r2SCAN+SOC predicts that the MgSc2Hf(110) surface (P4/mmm) (9.0 Å slab) (remark: doubtful: it includes the strain energy of another functional's geometry) has a γ_surf of 1.3 J/m^2. HSE06 gives the (11-20) surface of HfZr2N (R-3m) (8.0 Å film) (remark: doubtful: it includes the strain energy of another functional's geometry) a γ_surf of 2.0 J/m^2. LDA predicts that the Mg2CdSe3(010) surface (Cc) (12.7 Å slab) (remark: doubtful: it includes the strain energy of another functional's geometry) has a γ_surf of 0.5 J/m^2. r2SCAN predicts that the ZrAuIn(11-20) surface (P63/mmc) (9.6 Å slab) has a γ_surf of 1.2 J/m^2. SG4 gives the Ta2Co(100) surface (I4/mcm) (6.1 Å slab) (remark: doubtful: it includes the strain energy of another functional's geometry) a γ_surf of 3.3 J/m^2. r2SCAN predicts that the CsAgTeS3(001) surface (P21/c) (4.1 Å slab) (remark: doubtful: it includes the strain energy of another functional's geometry) has a γ_surf of 0.2 J/m^2. PBEsol gives the ordered GaAs0.6Sb0.4(100) surface (I-4m2) (8.3 Å slab) a γ_surf of 0.6 J/m^2. r2SCAN predicts that the TiNiAg(110) surface (I4mm) (8.9 Å slab) has a γ_surf of 1.7 J/m^2. HSE06 gives the (100) surface of Zr2Ta2WC5 (C2/m) (18.4 Å film) (remark: doubtful: it includes the strain energy of another functional's geometry) a γ_surf of 3.4 J/m^2. PBEsol gives the K2Ni3S4(010) surface (Fddd) (5.0 Å slab) a γ_surf of 0.9 J/m^2. PBEsol gives the Pd8Al2Sb(100) surface (C2/m) (6.6 Å slab) a γ_surf of 1.9 J/m^2. r2SCAN predicts that the HfNiSi3(100) surface (Cmmm) (3.9 Å slab) has a γ_surf of 1.5 J/m^2. PBEsol predicts that the LiVSe2(11-20) surface (R3m) (16.8 Å slab) has a γ_surf of 1.0 J/m^2. r2SCAN predicts that the CaMgAuIn(010) surface (Cmc21) (10.4 Å slab) has a γ_surf of 0.8 J/m^2. PBEsol+D3 predicts that the ordered Mg0.5Zn0.5Se(010) surface (Pmc21) (21.3 Å slab) (remark: doubtful: it includes the strain energy of another functional's geometry) has a γ_surf of 0.6 J/m^2. PET-OMat-S (machine-learned potential) gives the KCuS(001) surface (Pnma) (12.4 Å slab) a γ_surf of 0.3 J/m^2. LDA gives the Ni2AuZn(100) surface (Pmmn) (10.6 Å slab) (remark: doubtful: it includes the strain energy of another functional's geometry) a γ_surf of 2.2 J/m^2. HSE06 predicts that the BaMg3(110) surface (Fm-3m) (16.5 Å slab) (remark: doubtful: it includes the strain energy of another functional's geometry) has a γ_surf of 0.5 J/m^2. HSE06 gives the (100) surface of CaRuSn (P4/nmm) (9.0 Å film) (remark: doubtful: it includes the strain energy of another functional's geometry) a γ_surf of 1.3 J/m^2. LDA gives the Ti7Mn2(110) surface (C2/m) (11.5 Å slab) (remark: doubtful: it includes the strain energy of another functional's geometry) a γ_surf of 2.4 J/m^2. r2SCAN predicts that the MoCoGe4(110) surface (Pmc21) (9.5 Å slab) has a γ_surf of 1.2 J/m^2. PBEsol gives the Hf2TaAu(110) surface (P4/mmm) (4.7 Å slab) a γ_surf of 2.0 J/m^2. PET-MAD-S 1.6 (machine-learned potential) gives the MgAgCu2(100) surface (I4/mmm) (5.8 Å slab) a γ_surf of 1.2 J/m^2. MS-B86bl gives the Sr2SnSb2(100) surface (P4/mbm) (8.2 Å slab) (remark: doubtful: it includes the strain energy of another functional's geometry) a γ_surf of 0.5 J/m^2. MEAM (force field) gives the Pt5Al(110) surface (P4/mmm) (7.9 Å slab) a γ_surf of 2.2 J/m^2. SOGGA predicts that the Rh4Co(001) surface (C2/m) (16.8 Å slab) (remark: doubtful: it includes the strain energy of another functional's geometry) has a γ_surf of 2.9 J/m^2. HSE06 predicts that the Ca3Ag3As2Sb(10-10) surface (P-62m) (6.2 Å slab) (remark: doubtful: it includes the strain energy of another functional's geometry) has a γ_surf of 0.9 J/m^2. HSE06 predicts that the (010) surface of Ag2CrGaF8 (Cmmm) (3.8 Å film) has a γ_surf of 0.1 J/m^2. PBEsol gives the HgZn2Te3(010) surface (Imm2) (13.2 Å slab) a γ_surf of 0.3 J/m^2. HSE06 predicts that the (010) surface of HgZnS2 (Pmc21) (20.7 Å film) has a γ_surf of 0.2 J/m^2. HSEsol gives the MgCdHgTe3(010) surface (Cm) (9.2 Å slab) (remark: doubtful: it includes the strain energy of another functional's geometry) a γ_surf of 0.3 J/m^2. HISS predicts that the HfZrCS(11-20) surface (R3m) (5.0 Å slab) (remark: doubtful: it includes the strain energy of another functional's geometry) has a γ_surf of 2.5 J/m^2.